r2SCAN predicts that MgIr3 (Pm-3m) has a density of 17.25 g/cm³, an energy above competing phases of 138 meV/atom, a cohesive energy of 5.91 eV/atom and a states at Fermi level of 0.76 per eV per atom.
r2SCAN+rVV10 predicts that CaMoO$_3$(SeO$_3$) (P2$_1$, No. 4) has a density of 4.14 g/cm³, an energy above competing phases of 84 meV/atom and a cohesive energy of 5.17 eV/atom.
r2SCAN+rVV10 predicts that YSb (P6$_3$/mmc, No. 194) has a density of 5.83 g/cm³, an energy above competing phases of 40 meV/atom, a cohesive energy of 4.93 eV/atom and a states at Fermi level of 0.12 per eV per atom. In experiments on YSb (Fm-3m), the density is 5.97 g/cm³ (298 K) and the cohesive energy is 911 kJ/mol (heats of formation).
PBE gives Na$_3$Mg$_2$SbO$_6$ (C2/m, No. 12) a density of 4.05 g/cm³, an energy above competing phases of -31 meV/atom and a cohesive energy of 4.31 eV/atom.
r2SCAN+rVV10 predicts that BaCd$_2$ZnSe$_4$ (I$\bar{4}$2m, No. 121) has a density of 5.78 g/cm³, an energy above competing phases of 75 meV/atom and a cohesive energy of 3.28 eV/atom.
PBE predicts that Tb$_4$Ni$_5$Ga$_3$ (Pm, No. 6) has a density of 8.85 g/cm³, an energy above competing phases of 27 meV/atom and a states at Fermi level of 0.72 per eV per atom.
r2SCAN+rVV10 gives LiSrSb (P6$_3$/mmc, No. 194) a density of 4.31 g/cm³ and a cohesive energy of 3.25 eV/atom.
r2SCAN+rVV10 predicts that Rb$_2$TlAuS$_2$ (C2, No. 5) has a density of 5.36 g/cm³ and a cohesive energy of 3.15 eV/atom.
PBE gives Ba$_2$Ti$_3$V$_2$O$_9$ (P4/mmm, No. 123) a density of 5.71 g/cm³, an energy above competing phases of 18 meV/atom, a cohesive energy of 6.42 eV/atom and a states at Fermi level of 0.23 per eV per atom.
r2SCAN+U predicts that HeMn$_2$F$_6$ (C2, No. 5) has a density of 3.30 g/cm³ and a states at Fermi level of 0.012 per eV per atom.
r2SCAN predicts that V$_3$NiSb$_4$ (Cmcm, No. 63) has a density of 7.22 g/cm³, an energy above competing phases of 45 meV/atom, a cohesive energy of 3.83 eV/atom and a states at Fermi level of 0.10 per eV per atom.
r2SCAN predicts that Tl$_3$AlTe$_3$ (P$\bar{1}$, No. 2) has a density of 6.87 g/cm³, an energy above competing phases of 16 meV/atom and a cohesive energy of 2.84 eV/atom.
r2SCAN+rVV10 predicts that AlPO$_4$ (C2/m, No. 12) has a density of 2.35 g/cm³ and a cohesive energy of 5.97 eV/atom. Measurements on AlPO4 (trigonal, P3121) find a density of 2.56 g/cm³ (single crystal, 298 K).
PBE gives VP$_2$O$_7$ (Cm, No. 8) a density of 3.90 g/cm³, an energy above competing phases of 348 meV/atom and a cohesive energy of 5.27 eV/atom.
r2SCAN+rVV10 gives CsThBr$_3$ClF (Pnma, No. 62) a density of 4.06 g/cm³ and a cohesive energy of 4.49 eV/atom.
r2SCAN gives Nb2MnB6 (P6/mmm) a density of 6.42 g/cm³, a cohesive energy of 6.52 eV/atom and a states at Fermi level of 0.32 per eV per atom.
r2SCAN+rVV10 predicts that ThClF$_3$ (C2/m, No. 12) has a density of 6.86 g/cm³, an energy above competing phases of 18 meV/atom and a cohesive energy of 6.03 eV/atom.
r2SCAN gives PbGeF6 (R-3) a density of 6.50 g/cm³, an energy above competing phases of -77 meV/atom and a cohesive energy of 4.18 eV/atom.
r2SCAN gives ThCl4 (I41/amd) a density of 4.48 g/cm³, an energy above competing phases of 10 meV/atom and a cohesive energy of 4.74 eV/atom. Measurements on it find a density of 4.59 g/cm³ (288 to 298 K) and a cohesive energy of 4.75 eV per atom (heats of formation).
r2SCAN predicts that RbInH$_2$ (Pnma, No. 62) has a density of 3.75 g/cm³, an energy above competing phases of 12 meV/atom and a cohesive energy of 2.18 eV/atom.
r2SCAN predicts that V$_5$O$_6$ (C2/m, No. 12) has a density of 5.30 g/cm³, an energy above competing phases of -23 meV/atom and a cohesive energy of 6.13 eV/atom.
r2SCAN predicts that Sr$_4$MnO$_5$ (Cmcm, No. 63) has a density of 4.96 g/cm³, an energy above competing phases of 53 meV/atom, a cohesive energy of 5.20 eV/atom and a states at Fermi level of 0.06 per eV per atom.
r2SCAN+rVV10 gives NiBO$_3$ (R$\bar{3}$c, No. 167) a density of 4.80 g/cm³, a cohesive energy of 5.77 eV/atom and a states at Fermi level of 0.12 per eV per atom.
PBE gives Ni2TmB2 (C2/c, No. 15) a density of 8.41 g/cm³, an energy above competing phases of 158 meV/atom and a states at Fermi level of 0.44 per eV per atom.